First-principles data

At the HSE06-D3(BJ)//r2SCAN+rVV10 with a CCSD(T) cluster correction level, the reaction O-H* + O-GeMe3* → (O)2GeMe2* + CH4 (later ligand exchange; following O-H* + GeMe4 → O-GeMe3* + CH4; the grafted Ge is bonded to one O of the surface) on OH-terminated amorphous SiO2 (4.1 OH nm⁻²) (simulation cell of area 1.45 nm²) (remark: r2SCAN+rVV10 missed its lab check on barriers; one patch of a glass that a learned potential made) shows an activation energy of 2.41 eV and an E(TS) − E(adsorbed products) of 2.74 eV.